First-principles data

Task: estimate the PET-OMat-S (machine-learned potential) result for CsCl-type TiFe.
Answer: longitudinal speed of sound in a polycrystal 6.791 km/s, transverse speed of sound in a polycrystal 3.745 km/s and elastic Debye temperature 530.0 K
In experiments on TiFe (Pm-3m), the Debye temperature is 529 K (CsCl type, Mossbauer lattice temperature from 78-295 K slope, bare Fe atom mass assumed, 57Fe Mossbauer recoil-free fraction).

Task: estimate the EAM (force field) result for ZrCu [Pm-3m].
Answer: longitudinal speed of sound in a polycrystal 4.547 km/s, transverse speed of sound in a polycrystal 2.263 km/s and elastic Debye temperature 298.5 K
In the lab, ZrCu (amorphous) shows a transverse speed of sound of 1.98 km/s (ultrasonic velocity) and a Debye temperature of 231 K.